NH2NH adsorbed on Ir(211) precovered with 1.6 acac per nm² (1.82 nm² cell, acac: acetylacetonate) was studied in RPBE//rev-vdW-DF2 (remark: the same calculation in rev-vdW-DF2 missed its lab check on clean surfaces; the layer rearranges into a higher form than its reference, and a lower one may exist; the layer has a lower arrangement that the search missed; the search may have missed a lower arrangement of the layer; the clean surface's cell may differ in width), where its change in adsorption energy relative to the clean surface (positive = weaker binding) equals -0.26 eV.

An ordered alloy with B on 1 of 8 In sites in indium phosphide (InP) (F-43m, cubic) (cell formula In₇BP₈, SG F-43m, charge 0, tensile axis [111], other σij = 0) was studied in DFT-PBEsol, where its true tensile stress σ at ε = 6.6% equals 6.57 GPa.